LAK run on ZrNbV4 [F-43m] finished: density of electronic states g(E) within roughly 0.4 eV on either side of the Fermi level = 1.644 states/eV per atom
HSE run on MgGa12 [Im-3], neutral interstitial B (B_i), 52 atoms per supercell finished: density of electronic states g(E) within roughly 0.4 eV on either side of the Fermi level = 0.347 states/eV per atom
OFR2 run on A15 Ti3Ir [Pm-3n], Zr-on-Ir substitution (Zr_Ir), 1 of 8 replaced finished: density of electronic states g(E) within roughly 0.4 eV on either side of the Fermi level = 1.351 states/eV per atom
LAK run on TaMoWAl [I4/mmm] finished: density of electronic states g(E) within roughly 0.4 eV on either side of the Fermi level = 0.771 states/eV per atom
SOGGA run on ZrPtIn5 [P4/mmm], neutral interstitial C (C_i), 28 atoms per supercell finished: density of electronic states g(E) within roughly 0.4 eV on either side of the Fermi level = 0.420 states/eV per atom
r²SCAN run on LaY3Au2 [P4/mmm] finished: density of electronic states g(E) within roughly 0.4 eV on either side of the Fermi level = 0.953 states/eV per atom, Voigt–Reuss–Hill shear modulus = 27.18 GPa, aggregate Young's modulus Y (VRH) = 69.80 GPa, C11 = 98.61 GPa, C12 = 37.84 GPa, C13 = 35.36 GPa
HSE run on ZrCuGe2 [P4/nmm], Pd-on-Cu substitution (Pd_Cu), 1 of 8 replaced finished: density of electronic states g(E) within roughly 0.4 eV on either side of the Fermi level = 0.347 states/eV per atom
AM05 run on Ti3Cu2O [P4132] finished: density of electronic states g(E) within roughly 0.4 eV on either side of the Fermi level = 0.952 states/eV per atom
GGA-PBEsol run on VNbO4 [Pmma] (remark: doubtful: the moment doesn't fit the electron count, so bands are partly filled on this k-mesh) finished: density of electronic states g(E) within roughly 0.4 eV on either side of the Fermi level = 0.336 states/eV per atom, spin polarization P close to the Fermi level = 65.28 %, largest local spin magnetic moment μ_spin = 1.244 μB
GGA-PBEsol run on Chevrel phase CaMo6S8, B-on-S substitution (B_S) (next to 1 Ca and 3 Mo), 1 of 16 replaced finished: density of electronic states g(E) within roughly 0.4 eV on either side of the Fermi level = 0.482 states/eV per atom
HSE run on Ba5LaO6 [C2/m], neutral vacant Ba site (Va_Ba) (site 3 of 3), 36 atoms per supercell finished: density of electronic states g(E) within roughly 0.4 eV on either side of the Fermi level = 0.107 states/eV per atom
GGA-PBEsol run on D019 Fe3Ga, Na-on-Ga substitution (Na_Ga), 1 of 6 replaced finished: density of electronic states g(E) within roughly 0.4 eV on either side of the Fermi level = 0.859 states/eV per atom, spin polarization P close to the Fermi level = -10.40 %, total spin moment m_s of the cell = 40 μB, largest local spin magnetic moment μ_spin = 2.302 μB
r²SCAN run on MnTi2O4 [I41/amd] finished: density of electronic states g(E) within roughly 0.4 eV on either side of the Fermi level = 0.612 states/eV per atom, spin polarization P close to the Fermi level = 19.25 %, largest local spin magnetic moment μ_spin = 4.340 μB
r²SCAN+SOC run on Ti3MoC4 [R-3m], neutral Ti antisite on the Mo site (Ti_Mo), 32 atoms per supercell finished: density of electronic states g(E) within roughly 0.4 eV on either side of the Fermi level = 0.246 states/eV per atom
MGGAC run on Ca2Pd3Sb2 [C2/m], neutral Sb vacancy, 28-atom cell finished: density of electronic states g(E) within roughly 0.4 eV on either side of the Fermi level = 0.365 states/eV per atom
r²SCAN run on Ru3CuAl4 [Pmmm], Zn-on-Al substitution (Zn_Al) (next to 6 Al and 8 Ru), 1 of 16 replaced finished: density of electronic states g(E) within roughly 0.4 eV on either side of the Fermi level = 0.324 states/eV per atom
rev-vdW-DF2 run on W2STe3 [Pm], Sb substituting for W (site 2 of 4), 12.5% Sb finished: density of electronic states g(E) within roughly 0.4 eV on either side of the Fermi level = 0.378 states/eV per atom
HSE run on IrCu2Al4 [Cmmm], neutral vacant Cu site (Va_Cu), 28 atoms per supercell finished: density of electronic states g(E) within roughly 0.4 eV on either side of the Fermi level = 0.205 states/eV per atom
SCAN+rVV10 run on Pt4PdCu4 [I4/mmm], neutral interstitial H (H_i), 27 atoms per supercell finished: density of electronic states g(E) within roughly 0.4 eV on either side of the Fermi level = 0.706 states/eV per atom
LDA run on TaPtS2Se2, Cl-on-Se substitution (Cl_Se) (next to 2 Pt and 1 Ta) in a sheet, 6.25% Cl substitution finished: density of electronic states g(E) within roughly 0.4 eV on either side of the Fermi level = 0.361 states/eV per atom
HSE run on LaNi2Al3 [P6/mmm] finished: density of electronic states g(E) within roughly 0.4 eV on either side of the Fermi level = 0.483 states/eV per atom
GGA-PBEsol run on RuFeIr4 [Pmmm] finished: density of electronic states g(E) within roughly 0.4 eV on either side of the Fermi level = 1.008 states/eV per atom, spin polarization P close to the Fermi level = -0.56 %, largest local spin magnetic moment μ_spin = 2.137 μB
r²SCAN+rVV10 run on MgHfNi4 [F-43m], neutral Hf antisite on the Mg site (Hf_Mg), 24 atoms per supercell finished: density of electronic states g(E) within roughly 0.4 eV on either side of the Fermi level = 0.719 states/eV per atom
HSEsol run on Ba2Pt3AuGa4 [P-4m2], neutral Au interstitial, 30-atom cell finished: density of electronic states g(E) within roughly 0.4 eV on either side of the Fermi level = 0.407 states/eV per atom
r²SCAN run on ZrCu9Zn2 [C2/m], neutral Zn antisite on the Cu site (Zn_Cu) (site 3 of 3), 36 atoms per supercell finished: density of electronic states g(E) within roughly 0.4 eV on either side of the Fermi level = 0.450 states/eV per atom
HSE12s run on TaMo3Se6Te2 [P1], neutral Mo vacancy (site 3 of 3), 24-atom cell finished: density of electronic states g(E) within roughly 0.4 eV on either side of the Fermi level = 0.321 states/eV per atom
r²SCAN+D3(BJ) run on VTaO4 [I-4m2] finished: density of electronic states g(E) within roughly 0.4 eV on either side of the Fermi level = 0.264 states/eV per atom, spin polarization P close to the Fermi level = 95.92 %, largest local spin magnetic moment μ_spin = 1.661 μB
LDA run on Ir3Pt [P4/mmm], Fe-on-Pt substitution (Fe_Pt), 1 of 8 replaced finished: density of electronic states g(E) within roughly 0.4 eV on either side of the Fermi level = 1.048 states/eV per atom, spin polarization P close to the Fermi level = 1.26 %, total spin moment m_s of the cell = 3.025 μB, largest local spin magnetic moment μ_spin = 2.834 μB
r²SCAN+rVV10 run on Ta2WMoS8 [P3m1] (remark: doubtful: the cell's symmetry or starting geometry may have kept it from a lower structure) finished: density of electronic states g(E) within roughly 0.4 eV on either side of the Fermi level = 0.318 states/eV per atom
r²SCAN run on HfCuAl5 [P4/mmm] finished: density of electronic states g(E) within roughly 0.4 eV on either side of the Fermi level = 0.399 states/eV per atom
r²SCAN run on TiFePt2 [P4/mmm] (remark: doubtful) finished: density of electronic states g(E) within roughly 0.4 eV on either side of the Fermi level = 0.446 states/eV per atom, spin polarization P close to the Fermi level = -59.14 %, largest local spin magnetic moment μ_spin = 2.859 μB
HSE run on Mg2Ni3Si [R-3m], neutral Mg antisite on the Ni site (Mg_Ni), 24 atoms per supercell finished: density of electronic states g(E) within roughly 0.4 eV on either side of the Fermi level = 0.271 states/eV per atom